Simulation summary

Q: What does r2SCANh give for ReAg8P7N16 in P-4?
A: The E_f is -0.10 eV/atom.

Q: What does r2SCAN+rVV10 give for NaBiTiO4 in P21/c?
A: The E_f is -2.38 eV/atom.

Task: estimate the r²SCAN result for NbNa3O4 in P1 (nonmagnetic calculation).
Answer: E_f -2.40 eV/atom

Q: What does HSE give for KSrYB2O6 in R3m?
A: The E_f is -2.90 eV/atom.

Q: What does r²SCAN give for Mo3Zn2Tl2O12 in P213?
A: The E_f is -1.86 eV/atom.

Q: What does r²SCAN give for PaBe4N4 in I4/m?
A: The E_f is -1.26 eV/atom.

Q: What does r²SCAN give for Zn2BaB3As2N3 in P321?
A: The E_f is -1.03 eV/atom.

Task: estimate the r²SCAN result for Ti3Mg2N2 in P-3m1.
Answer: E_f -1.13 eV/atom

Q: What does r2SCAN+U+rVV10 give for α-V2Cu3O8 in P-1?
A: The E_f is -1.62 eV/atom.

Task: estimate the r²SCAN result for Ba3Si4Te in I4/mcm.
Answer: E_f -0.82 eV/atom

Task: estimate the r2SCANh result for Cd15PbGe8Si8P32 in P-4.
Answer: E_f -0.21 eV/atom

Q: What does r2SCAN+rVV10 give for Ag15InSn7TcSe8S16 in P1?
A: The E_f is -0.27 eV/atom.

Q: What does HSE give for InZn12Cs7Se16 in Cm?
A: The E_f is -1.01 eV/atom.

Task: estimate the r²SCAN result for Be2BO3F in R-3c.
Answer: E_f -3.01 eV/atom

Q: What does r²SCAN give for NbLaNaKO5 in P4/nmm?
A: The E_f is -2.94 eV/atom.

Task: estimate the r²SCAN result for LiCoAl2 in Fm-3m.
Answer: E_f -0.31 eV/atom